Simulation summary

compound & symmetry & case & theory & remark & solution energy of Zn relative to bulk Zn [eV] \\
\hline
ZrN & Fm-3m & interstitial Zn & RPBE on r2SCAN geometries & not checked against measurements; it pushes an atom of N off its site & 7.77 \\